Simulation summary

When an N atom (in C9H17N2Zr; bonded to 2 C and Zr; accepting an H bond from N; one of 2 alike) of the adsorbed product of the step N-H* + ZrCp(NMe2)3 → N-Zr(C5H5)(NMe2)2* + HNMe2 on β-Si3N4(0001) with 6.0 NH2 and 6.0 NH per nm² (coverage 0.67 per nm²) is calculated with PBEsol ΔSCF on r2SCAN+rVV10 geometries (remark: its lab check passed, but had no case like this; the product may have lower forms), the N 1s BE (vs. E$_{vac}$ of the adsorbate-free surface, one-point calibration to experiment) is 402.03 eV and the ΔE$_{B}$(N 1s) relative to the substrate line is 1.48 eV. We ran HSE06 ΔSCF on r2SCAN+rVV10 geometries on an N atom (bonded to 3 C; one of 2 alike) of intact adsorbed 1,3-dimethylimidazol-2-ylidene on amorphous SiO$_{2}$ surface with Si-CH$_{3}$ species at an areal density of 4.1 nm⁻² (adsorbate coverage of 0.69 per nm²) (remark: its lab check passed, but had no case like this; one small patch, and a learned potential made the glass) and found that its N 1s BE (vs. E$_{vac}$ of the adsorbate-free surface, one-point calibration to experiment) is 406.59 eV.